[r²SCAN+U] orthorhombic VFe2O5 in No. 36: compression modulus = 183 GPa
[DD-r²SCANH with spin-orbit coupling] rhombohedral Ga3In8AuCs8 in No. 167: DD-r2SCANH minimum direct gap minus fundamental gap = 0.06 eV